First-principles data

Task: estimate the ωB97X-V result for the transition state of the gas-phase ligand exchange NiCl2 + SiH2Cl2 → NiHCl + SiHCl3 (triplet path, step 1 of 2).
Answer: modulus of the imaginary frequency ω‡ 59 1/cm, Ni···Cl separation in the additional bonding contact between the reactants 2.44 Å, order of the additional nickel-chlorine bond between the two reacting species from Mayer analysis 0.39, Ni···Si separation in the additional bonding contact between the reactants 2.52 Å, order of the additional nickel-silicon bond between the two reacting species from Mayer analysis 0.29 and Σq_Hirshfeld (atoms of reactant 1) -0.05 e

Task: estimate the HSE06 on r²SCAN+rVV10 geometries result for V_O at the 180° (010) domain wall in orthorhombic Pca2_1 Hf0.5Zr0.5O2 (with the tetragonal pattern kept and the polar layers in register, cations ordered in planes that alternate along c, at -2% biaxial strain across the polar axis, charge 0, defect at (0.25, 0.75, 0.25) of the non-polar parent's cell, 3-fold O site, one defect per 53 Å² of wall, wall moving with oxygen staying in its cation tetrahedron) (remark: not checked against measurements).
Answer: energy barrier for the DW to step through the point defect, easy direction of motion 0.086 eV, harder-direction activation barrier for a domain-wall step across the defect 0.177 eV, overall migration barrier of the domain wall past the defect in the easier direction 0.244 eV, maximum cumulative energy rise as the domain wall passes the defect, harder direction 0.253 eV and domain-wall motion barrier without the defect, for the same wall area 0.096 eV

Task: estimate the PBEsol ΔSCF on r²SCAN+rVV10 geometries result for an O atom (in C9H21O3Ti; bonded to C and Ti) of the adsorbed product of the step O-H* + Ti(OiPr)4 → O-Ti(OiPr)3* + iPrOH on hydroxylated bixbyite In2O3(111), with 3.4 bridging OH per nm² (coverage 0.56 per nm²) (remark: not checked against measurements; the product may have lower forms).
Answer: O 1s CLS relative to the O bonded to C and Ti in gas-phase titanium(IV) isopropoxide, Ti(OiPr)4 -0.24 eV

Task: estimate the optB88-vdW on rev-vdW-DF2 geometries result for an ordered monolayer of the alkyne C8H6 (R-C≡CH → RCC* + ½ H2, R = phenyl) on bare Al(111) surface (grafting density 4.84 molecules/nm², 2 per simulation cell) (remark: not checked against measurements; noisy by about 0.05 eV).
Answer: work function of the unfunctionalized surface 4.21 eV

Task: estimate the harmonic transition-state theory on RPBE//rev-vdW-DF2 result for the reaction Ti(N(CH3)2)Cl2* → TiCl2* + N(CH3)2* on Si-terminated C49-TiSi2(021) (axes a < c < b).
Answer: lg(k_fwd/s⁻¹) at 200 °C 9.1, lg(k_fwd/s⁻¹) at 300 °C 9.7, lg(k_fwd/s⁻¹) at 400 °C 10.1 and base-10 logarithm of the per-site reverse rate constant in s⁻¹ at 300 °C and unit coverages 9.5

Q: What does CCSD(T)//ωB97X-D3(BJ) give for the gas-phase dissociative electron attachment e⁻ + SiPhCl3 → SiCl3⁻ + Ph (remark: not checked against measurements)?
A: The thermodynamic threshold energy at 0 K is 1.54 eV.

Task: estimate the r²SCAN on HSE06 geometries result for C on B's site next to Mg on B's site in h-BN (space group P63/mmc) (at the measured lattice, charge +1, spin 1/2, about C1 symmetry, nucleus: N with 3 B at 1.45 to 1.46 Å, 2.41 Å from the atom with the most spin).
Answer: Voronoi spin population of the atom 0.040 electrons

Q: What does DFT-PBEsol give for a single W adatom on two layers of pseudomorphic Rh on Ir(111) (remark: not checked against measurements; the added element's arrangement is assumed)?
A: The adatom migration barrier for hopping in the most favorable direction is 0.530 eV.

Task: estimate the transition-state theory on HSE06-D3(BJ)//r²SCAN+rVV10 result for the reaction Ga(CH3)3(g) + H* → Ga(CH3)2* + CH4(g) (exchange with a surface group; the two bonds swap partners) at a surface Ge atom on Ge(001)-(2×1):H (2.56 nm² supercell) (remark: not checked against measurements).
Answer: log10 of the reaction rate per free site in s⁻¹ from the gas at 1 Torr and 300 °C -2.7, log10 of the reaction rate per free site in s⁻¹ from the gas at 1 Torr and 400 °C -2.1, log10 of the reaction rate per free site in s⁻¹ from the gas at 1 Torr and 500 °C -1.7, log10 of the rate coefficient in s⁻¹ for crossing the barrier out of the adsorbed state at 300 °C 3.9, log10 of the rate coefficient in s⁻¹ for crossing the barrier out of the adsorbed state at 400 °C 5.1 and log10 of the rate coefficient in s⁻¹ for crossing the barrier out of the adsorbed state at 500 °C 6.0

Task: estimate the HSE06-D3(BJ) on r²SCAN+rVV10 geometries result for a bilayer of BiTeCl (Te-Bi-Cl from the bottom) on BiTeCl (Cl-Bi-Te from the bottom) midway between AcB CbA and AcB AcB stacking (sites lettered from the bottom, anions in capitals) (remark: not checked against measurements; sensitive to the layer spacing, which this method didn't relax).
Answer: energy relative to AcB CbA stacking 22.47 meV per unit cell

Task: estimate the DFT-r2SCAN result for a Ga atom (bonded to 5 O; 3.78 Å from the defect) at interstitial H (charge -1; as H on metal; nearest metals In at 1.8 Å, In at 1.9 Å, In at 2.9 Å, In at 3.0 Å and Ga at 3.7 Å) in amorphous In-Ga oxide (In:Ga = 2:1) (remark: not checked against measurements; a learned potential made the glass; usually not the lowest form at this charge; without the cell's charged background, about 0.2 eV higher per unit of positive charge; with the core hole its sign may differ).
Answer: Ga 1s BE shift (initial state only) vs. mean Ga BE of the defect-free film 0.10 eV and initial-state gallium 1s core-electron binding energy minus that of the same atom without the defect -0.16 eV

Q: What does rev-vdW-DF2 give for TaF* → Ta* + F* on TaSi2(10-12), Si termination, SiCl precoverage 2.6 nm⁻² (supercell area of 1.53 nm²) (remark: this method missed its lab check on clean surfaces' barriers)?
A: The intrinsic activation energy of the surface step, from the adsorbed reactant is 1.60 eV, the reverse barrier height, E_b,rev, from products at infinite separation on the surface is 0.20 eV and the difference in gas-referenced transition-state energy between the covered and clean surfaces (covered − clean) is -0.10 eV.

Q: What does DFT-r2SCAN give for Mn substituting for Mo at the coincidence interface of tetragonal MoSi2(110) with β-Si3N4(0001) (substituting on the most open Mo site, one solute atom per 0.53 nm², matched at 3:1 surface cells, rotated by 29.9°, Si3N4 strained by 3.1% and 2.8%) (remark: not checked against measurements; an idealized interface, with no sites tried inside the Si3N4)?
A: The segregation energy from substitutional solution in the MoSi2 bulk (negative when the solute is bound) is -1.39 eV.

Q: What does vdW-DF2 give for SnCl4/c-TaN(100), clean surface, distorted (associative (non-dissociative) adsorption at 0.65 nm⁻²) (remark: partly dissociated, with a bond stretched by over 18%; the thin slab distorts; the surface is metastable, as it has a lower form; at best metastable, as a reacted form is lower in r2SCAN+rVV10)?
A: The shortest adsorbate–surface Cl–Ta distance is 2.56 Å.

Q: What does B3LYP-D4/C-PCM give for the Si-Si cleavage reaction between F⁻(aq) and the SiH(SiH3)2-SiH3 cluster model of silicon (etchant 1 mol dm⁻³, 1 additional explicit solvent water, associative mechanism) (remark: this method missed its lab check; with so few waters the barrier may be far off)?
A: The increase in Gibbs energy at 25 °C across the pair of points setting the barrier in ωB97M-V is 99.4 kJ/mol.

Task: estimate the B3LYP-D4/C-PCM result for the first saddle point on the pathway for aqueous-phase Si–N cleavage by HF in a Si(NH2)2(OH)–NHSiH3 cluster representing silicon nitride (4 further explicit waters, etchant at 1 mol/L, associative path; at this point: Si-F forms).
Answer: Si–N(leaving group) distance 1.702 Å, modulus of the imaginary frequency ω_i 113 1/cm, bond-forming Si–F distance 2.425 Å and ∠(incoming group···central atom–leaving group) 79 degrees

Task: estimate the ωB97M-V//ωB97X-D3(BJ) (ωB97X-V for some structures) result for the gas-phase ligand exchange MoO2(acac)2 + BH3 → MoH(O)2(acac) + BH2OC(CH3)(CHC(CH3)(O)) (acac: acetylacetonate).
Answer: κ_Eck at 100 °C for the highest-lying TS 1, κ_Eck at 200 °C for the highest-lying TS 1, κ_Eck at 300 °C for the highest-lying TS 1 and κ_Eck at 400 °C for the highest-lying TS 1

Task: estimate the DFT-HSE06 result for a Hf-on-Al substitution neighboring a Zn-on-Al substitution in α-alumina (space group R-3c) (charge -1, spin 1/2, about C1 symmetry, nucleus: Al with 6 O at 1.78 to 2.01 Å, 3.63 Å from the atom with the most spin) (remark: the isotropic part lacks core polarization).
Answer: aluminum-27 A-tensor principal value closest to zero 32.1 MHz, ²⁷Al principal hyperfine constant A_ii (middle in magnitude) 32.1 MHz and largest-magnitude principal value of the ²⁷Al hyperfine tensor 36.1 MHz

Q: What does DFT-HSE06 give for Ga on Si's site near the interface of SiO2 on Si(001) (model 3) (within a-SiO2, 1.6 Å beyond interface 2, first shell of 4 O) (remark: one site in one model)?
A: The net spin magnetic moment in charge state -1 is 0.00 Bohr magnetons, the nearest-neighbor distance of the Ga atom, to O, charge state -1 is 1.796 Å and the q_IAO(Ga), charge state -1 is 1.21 e.

Q: What does HSE06 on r²SCAN geometries give for a primary Si recoil in silica (SiO2) (alpha-quartz lattice, 180-atom simulation box at 0 K, single 35.7 eV recoil event along [-0.06 -0.94 1 0.29] from a site 4-fold coordinated by O, 48° off head-on with a bonded neighbor, O atom 1.1 Å along and 1.2 Å off the launch line) (remark: not checked against measurements)?
A: The excess energy of the relaxed damaged cell over the undamaged cell is 12.25 eV.

Q: What does DFT-r2SCAN give for a Mn-on-Si substitution in niobium disilicide (NbSi2) (space group P6_222)?
A: The Mn Bader charge is 0.35 e, the atomic magnetic moment of manganese is 3.52 Bohr magnetons, the relaxation volume is 3.7 Å³, the minimum Mn-Si distance is 2.56 Å and the minimum Mn-Nb distance is 2.68 Å.

Task: estimate the DFT-r2SCAN result for Bi diffusion by exchange with a vacancy in tantalum carbide (TaC) (space group Fm-3m) (substitutional on the Ta site, paired with V_Ta).
Answer: net Bader charge of the Bi atom in the transition state 1.45 e, magnetic moment of Bi at the transition state 0 Bohr magnetons, transition-state relaxation volume 16.0 Å³ and minimum Bi-C distance at the transition state 2.24 Å

Task: estimate the DFT-r2SCAN result for an O atom (bonded to 1 In, 1 Ga and 2 Zn; 2.77 Å from the defect) at an O vacancy with one H 3.9 Å away (charge -1; as H on metal; the missing O was bonded to 2 In and 1 Zn; the metals nearest to the vacant site are Ga at 1.1 Å, Zn at 1.8 Å, Zn at 2.0 Å, In at 3.3 Å and Zn at 3.4 Å) in amorphous In-Ga-Zn oxide (In:Ga:Zn = 3:1:1) (remark: not checked against measurements; a learned potential made the glass; it may ionize in a larger cell; metals trap two of the electrons, and in HSE06 such forms are almost never as stable as charge +1; without the cell's charged background, about 0.2 eV higher per unit of positive charge; with the core hole its sign may differ).
Answer: O 1s BE shift (initial state only) vs. mean O BE of the defect-free film 0.30 eV and initial-state oxygen 1s core-electron binding energy minus that of the same atom without the defect -0.17 eV

Q: What does r²SCAN ΔSCF give for the Be vacancy neighboring H at an interstitial site in wurtzite beryllium oxide (charge -1, atom: Be with 4 O at 1.57 to 1.69 Å, 2.6 Å from the defect) (remark: such values missed their lab check, which had only other elements; functionals differ on Be's initial-state shifts)?
A: The initial-state contribution to the Be 1s core-level shift relative to the perfect crystal is -1.00 eV and the final-state term of the Be 1s CLS (referenced to the defect-free bulk) is 0.00 eV.